First-principles data

Crystal & Space group & System & Theory & Remark & Theoretical band gap [eV] & experiment \\
\hline
TiTa$_{7}$ & No. 123 & - & DFT (PBEsol) & - & 0.00 & - \\
Tl3Ga3SeS2Te3 & P1 & at 3 GPa & PBEsol+D3(BJ) & - & 0.00 & - \\
Ba2SnS4 & P21/m & - & HSE12+SOC & - & 3.55 & - \\
ordered CdS0.25Se0.25Te0.5 & P-42m & - & DFT (r2SCAN) & - & 0.93 & - \\
VRu$_{2}$Zn & No. 123 & at p = 8 GPa & DFT (PBEsol) & - & 0.00 & - \\
Mg$_{3}$Sn$_{3}$Zn$_{2}$O$_{8}$ & No. 99 & - & M05-2X & - & 3.92 & - \\
NaAl$_{2}$S$_{3}$I & No. 8 & with the lattice vectors of AgAl$_{2}$S$_{3}$I & hybrid DFT (HSE06) & - & 3.22 & - \\
CuMg$_{2}$AlTe$_{4}$ & No. 121 & - & hybrid DFT (HSE06) & - & 2.50 & - \\
Ba$_{3}$GeS$_{4}$O & No. 160 & - & DFT (r2SCAN) & - & 3.02 & Ba3GeS4O (orthorhombic): band gap = 3.63 eV \\
Mg$_{2}$Ge$_{4}$Te$_{3}$Se$_{3}$ & No. 8 & - & hybrid DFT (HSE06) & - & 0.89 & - \\
beta-Al$_{2}$TiO$_{5}$ & No. 63 & - & HISS & - & 5.56 & - \\
ZrTiAs & No. 139 & at p = 15 GPa & AM05 & - & 0.00 & - \\
PdGa & No. 198 & - & DFT (r2SCAN) & - & 0.00 & - \\
SnC2N2Se2 & P-1 & - & hybrid DFT (HSE06) & - & 2.86 & - \\
InGaZnO4 & R3m & -1% biaxial strain in the (0001) plane & hybrid DFT (HSE06) & - & 2.97 & unstrained InGaZnO4 (phase not stated): band gap = 3.4 eV \\
hexagonal BN & - & at p = 2 GPa & rev-vdW-DF2 & - & 4.08 & BN (hexagonal, P63/mmc) at ambient pressure: band gap = 6.4 eV (approximate) \\
Mg2Hg2Se3Te & P3m1 & +2% biaxial strain in the (0001) plane, other dimensions held & HSEsol & - & 0.73 & - \\
Zr$_{3}$SeTe$_{5}$ & No. 156 & -1.6% (0001) biaxial strain & r2SCAN+rVV10 & - & 0.00 & - \\
Rb$_{2}$Ag$_{2}$TiSe$_{4}$ & No. 21 & - & hybrid DFT (HSE06) & - & 2.16 & - \\
RuSe$_{2}$ & No. 12 & sheared by +2.4% between the [001] and [010] axes & rVV10 & doubtful: the gap is so narrow that the bands may be crossed or inverted & 0.04 & unstrained RuSe2 (Pa-3): optical gap = 1.0 eV (298 K) \\
PtAl5 & P-3m1 & - & DFT (PBEsol) & - & 0.00 & - \\
ordered GaSe$_{0.5}$S$_{0.5}$ & No. 8 & - & HSE06+D3(BJ) & - & 1.89 & - \\
Ba2H2Br3Cl & Pm & - & hybrid DFT (HSE06) & - & 5.88 & - \\
HfPdGe & No. 62 & with the lattice vectors of HfPdSi & DFT (PBEsol) & - & 0.00 & - \\
Cu$_{2}$Sc$_{2}$STe$_{3}$ & No. 5 & +1.5% (100) biaxial strain & DFT (LDA) & - & 0.00 & - \\
PbSi$_{5}$C$_{4}$Ge$_{2}$ & No. 156 & - & HSE12s & - & 0.00 & - \\
CsAg$_{2}$F$_{3}$ & No. 71 & - & hybrid DFT (HSE06) & - & 2.41 & - \\
V$_{2}$SbS & No. 160 & - & PBEsol+DMFT & - & 0.00 & - \\
Li$_{2}$InGaTe$_{4}$ & No. 82 & - & DD-PBE0 & - & 2.45 & - \\
HfGaAl$_{2}$ & No. 123 & - & optB88-vdW & - & 0.00 & - \\
CsRb$_{2}$Na$_{3}$P$_{2}$ & No. 166 & with the lattice vectors of CsRb$_{2}$Na$_{3}$As$_{2}$ & hybrid DFT (HSE06) & - & 0.74 & - \\
K2PbSe2 & P-3m1 & - & WC & - & 1.13 & - \\